Q: What does r2SCAN give for Sc5Pd4Cu (space group P4/mmm)?
A: The volume-specific absorption cross-section σ_abs/V of a small sphere in H₂O (400–700 nm) is 31 μm²/μm³ and the volume-specific absorption cross-section σ_abs/V of a small sphere in H₂O (700–1350 nm) is 6.0 μm²/μm³.

Task: estimate the r2SCAN result for Mg4NiCu2 (space group R-3m).
Answer: volume-specific absorption cross-section σ_abs/V of a small sphere in H₂O (400–700 nm) 17 μm²/μm³ and volume-specific absorption cross-section σ_abs/V of a small sphere in H₂O (700–1350 nm) 3.7 μm²/μm³

Task: estimate the r2SCAN result for ZrIn5 (space group P4/mmm).
Answer: volume-specific absorption cross-section σ_abs/V of a small sphere in H₂O (400–700 nm) 6.6 μm²/μm³ and volume-specific absorption cross-section σ_abs/V of a small sphere in H₂O (700–1350 nm) 2.3 μm²/μm³

Task: estimate the r2SCAN result for Sc4MoRu5 (space group P4/mmm).
Answer: volume-specific absorption cross-section σ_abs/V of a small sphere in H₂O (400–700 nm) 12 μm²/μm³ and volume-specific absorption cross-section σ_abs/V of a small sphere in H₂O (700–1350 nm) 5.2 μm²/μm³

Task: estimate the r2SCAN result for MgPd6Bi (space group P4/mmm).
Answer: volume-specific absorption cross-section σ_abs/V of a small sphere in H₂O (400–700 nm) 14 μm²/μm³ and volume-specific absorption cross-section σ_abs/V of a small sphere in H₂O (700–1350 nm) 3.5 μm²/μm³

Q: What does r2SCAN+rVV10 give for HgSe (space group Pmmn)?
A: The volume-specific absorption cross-section σ_abs/V of a small sphere in H₂O (400–700 nm) is 11 μm²/μm³ and the volume-specific absorption cross-section σ_abs/V of a small sphere in H₂O (700–1350 nm) is 2.0 μm²/μm³.

Q: What does r2SCAN give for VW6Cr (space group Cmmm)?
A: The volume-specific absorption cross-section σ_abs/V of a small sphere in H₂O (400–700 nm) is 11 μm²/μm³ and the volume-specific absorption cross-section σ_abs/V of a small sphere in H₂O (700–1350 nm) is 4.1 μm²/μm³.

Task: estimate the r2SCAN result for Y4Rh4Ga (space group C2/m).
Answer: volume-specific absorption cross-section σ_abs/V of a small sphere in H₂O (400–700 nm) 15 μm²/μm³ and volume-specific absorption cross-section σ_abs/V of a small sphere in H₂O (700–1350 nm) 5.2 μm²/μm³

Q: What does r2SCAN give for Sr2Pt4GaSi3 (space group P-4m2)?
A: The volume-specific absorption cross-section σ_abs/V of a small sphere in H₂O (400–700 nm) is 29 μm²/μm³ and the volume-specific absorption cross-section σ_abs/V of a small sphere in H₂O (700–1350 nm) is 5.2 μm²/μm³.

Q: What does r2SCAN give for TiNb2Ga2 (space group P4/mbm)?
A: The volume-specific absorption cross-section σ_abs/V of a small sphere in H₂O (400–700 nm) is 13 μm²/μm³ and the volume-specific absorption cross-section σ_abs/V of a small sphere in H₂O (700–1350 nm) is 5.9 μm²/μm³.

Q: What does r2SCAN give for Zr5W (space group Cm)?
A: The volume-specific absorption cross-section σ_abs/V of a small sphere in H₂O (400–700 nm) is 15 μm²/μm³ and the volume-specific absorption cross-section σ_abs/V of a small sphere in H₂O (700–1350 nm) is 4.8 μm²/μm³.

Q: What does r2SCAN give for Sc2Ni3Ge (space group P63/mmc)?
A: The volume-specific absorption cross-section σ_abs/V of a small sphere in H₂O (400–700 nm) is 16 μm²/μm³ and the volume-specific absorption cross-section σ_abs/V of a small sphere in H₂O (700–1350 nm) is 4.4 μm²/μm³.

Task: estimate the r2SCAN result for Y8CoIr2 (space group C2/m).
Answer: volume-specific absorption cross-section σ_abs/V of a small sphere in H₂O (400–700 nm) 19 μm²/μm³ and volume-specific absorption cross-section σ_abs/V of a small sphere in H₂O (700–1350 nm) 6.5 μm²/μm³

Q: What does r2SCAN give for Au4Al (space group Cmmm)?
A: The volume-specific absorption cross-section σ_abs/V of a small sphere in H₂O (400–700 nm) is 25 μm²/μm³ and the volume-specific absorption cross-section σ_abs/V of a small sphere in H₂O (700–1350 nm) is 2.1 μm²/μm³.

Q: What does r2SCAN give for Zr2Ni3AgAl2 (space group P3m1)?
A: The volume-specific absorption cross-section σ_abs/V of a small sphere in H₂O (400–700 nm) is 11 μm²/μm³ and the volume-specific absorption cross-section σ_abs/V of a small sphere in H₂O (700–1350 nm) is 7.0 μm²/μm³.

Q: What does r2SCAN give for Zr3Ir2PtAl3 (space group P-62m)?
A: The volume-specific absorption cross-section σ_abs/V of a small sphere in H₂O (400–700 nm) is 12 μm²/μm³ and the volume-specific absorption cross-section σ_abs/V of a small sphere in H₂O (700–1350 nm) is 4.5 μm²/μm³.